* fluorite EuF2, Y_{Eu} defect, dopant: Y, 25%: HSE03 net magnetic moment of the simulation cell (spin only) 21.93 μ_B, largest local magnetic moment (spin contribution) 6.789 μ_B
* trigonal ordered W0.5Mo0.5SSe in P3m1, Bi_{S} defect (next to 3 W), (0001)-oriented, in-plane biaxial strain of +1.5%, 1 of 8 sites doped: PBE+D3(BJ) (remark: doubtful: the moment doesn't fit the electron count, so bands are partly filled on this k-mesh) net magnetic moment of the simulation cell (spin only) 0.849 μ_B, largest local magnetic moment (spin contribution) 0.097 μ_B
* tetragonal ZrO2, neutral V_{Zr} defect, calculated in a cell of 24 atoms: PBEsol net magnetic moment of the simulation cell (spin only) 4 μ_B, largest local magnetic moment (spin contribution) 0.617 μ_B
* trigonal SnO2 (tin oxide) in P3_121, Ga_{Sn} defect, dopant: Ga, 16.7%: PBE net magnetic moment of the simulation cell (spin only) 1 μ_B, largest local magnetic moment (spin contribution) 0.417 μ_B